Task: estimate the PBEsol+DMFT result for the (100) surface plane of YTi2Al4 [I4/mmm, tetragonal] (d_slab = 3.4 Å).
Answer: largest long-lived d-shell local moment in the paramagnetic state 0.408 μB, maximum instantaneous local moment of a d shell 1.729 μB and quasiparticle mass enhancement 1.191

Task: estimate the PBEsol+DMFT result for O-site Cl (Cl_O) in Sr2MnGe2OS6 [P-421m, tetragonal] (1 of 4 replaced) (remark: not the ground state).
Answer: largest long-lived d-shell local moment in the paramagnetic state 4.771 μB and maximum instantaneous local moment of a d shell 4.796 μB

Task: estimate the PBEsol+DMFT result for CsK2Cr3Te6 [C2/m, monoclinic].
Answer: largest long-lived d-shell local moment in the paramagnetic state 3.470 μB and maximum instantaneous local moment of a d shell 3.656 μB

Q: What does PBEsol+DMFT give for CuNiIrS4 [Imma, orthorhombic]?
A: The largest long-lived d-shell local moment in the paramagnetic state is 0.129 μB and the maximum instantaneous local moment of a d shell is 1.123 μB.

Q: What does PBEsol+DMFT give for Ni3B2 [C2/m]?
A: The largest long-lived d-shell local moment in the paramagnetic state is 0.046 μB, the maximum instantaneous local moment of a d shell is 1.058 μB and the quasiparticle mass enhancement is 1.245.

Q: What does PBEsol+DMFT give for Se substituting for P (site 1 of 3) in Zr2Co12P7 [P-6] (1 in 14)?
A: The largest long-lived d-shell local moment in the paramagnetic state is 0.367 μB and the maximum instantaneous local moment of a d shell is 1.428 μB.

Q: What does PBEsol+DMFT give for the (100) surface plane of Cs2VF4 [I4/mmm, tetragonal] (d_slab = 4.2 Å) (remark: not the ground state)?
A: The largest long-lived d-shell local moment in the paramagnetic state is 2.962 μB and the maximum instantaneous local moment of a d shell is 2.995 μB.

Q: What does PBEsol+DMFT give for the (10-10) surface of Hf2VC3 [P-3m1] (8.2 Å film)?
A: The largest long-lived d-shell local moment in the paramagnetic state is 0.205 μB, the maximum instantaneous local moment of a d shell is 1.782 μB and the quasiparticle mass enhancement is 1.092.

Task: estimate the PBEsol+DMFT result for Zr2ScIr6Co3 [C2/m, monoclinic].
Answer: largest long-lived d-shell local moment in the paramagnetic state 0.706 μB, maximum instantaneous local moment of a d shell 1.615 μB and quasiparticle mass enhancement 1.577

Task: estimate the PBEsol+DMFT result for MgLaNi2As2 [P-3m1, trigonal].
Answer: largest long-lived d-shell local moment in the paramagnetic state 0.079 μB, maximum instantaneous local moment of a d shell 0.940 μB and quasiparticle mass enhancement 1.255

Task: estimate the PBEsol+DMFT result for Cr-site Mn (Mn_Cr) in Ti2Cr2AlC3 MAX phase (with 25% manganese).
Answer: largest long-lived d-shell local moment in the paramagnetic state 1.563 μB and maximum instantaneous local moment of a d shell 2.373 μB

Q: What does PBEsol+DMFT give for WRu5Si4 [P4/mmm, tetragonal]?
A: The largest long-lived d-shell local moment in the paramagnetic state is 0.048 μB and the maximum instantaneous local moment of a d shell is 1.445 μB.

Task: estimate the PBEsol+DMFT result for Fe-site Cr (Cr_Fe) in FeRh2S4 [I41/amd, tetragonal] (1 of 4 replaced).
Answer: largest long-lived d-shell local moment in the paramagnetic state 3.067 μB and maximum instantaneous local moment of a d shell 3.404 μB

Task: estimate the PBEsol+DMFT result for a neutral Zn-on-Cr antisite defect (Zn_Cr) in Zn2Cr3AlSe8 [R-3m, rhombohedral] (28-atom host supercell).
Answer: largest long-lived d-shell local moment in the paramagnetic state 3.246 μB and maximum instantaneous local moment of a d shell 3.447 μB

Task: estimate the PBEsol+DMFT result for V2PdAu5 [I4/mmm, tetragonal].
Answer: largest long-lived d-shell local moment in the paramagnetic state 3.215 μB and maximum instantaneous local moment of a d shell 3.390 μB

Q: What does PBEsol+DMFT give for the (101) surface plane of Co5InAl4 [P4/mmm, tetragonal] (d_slab = 5.6 Å)?
A: The largest long-lived d-shell local moment in the paramagnetic state is 1.408 μB and the maximum instantaneous local moment of a d shell is 1.754 μB.